Simulation summary

When the (112̄0) surface plane of LaPtPdIn (#187) (thickness t = 9.2 Å) is calculated with r²SCAN+SOC (remark: doubtful: it includes the strain energy of another functional's geometry), the surface energy is 1.12 J/m2. When the (010) surface plane of La₂Cu₂O₅ (#55) (thickness t = 10.4 Å) is calculated with DFT (LDA) (remark: doubtful: it includes the strain energy of another functional's geometry), the surface energy is 0.86 J/m2.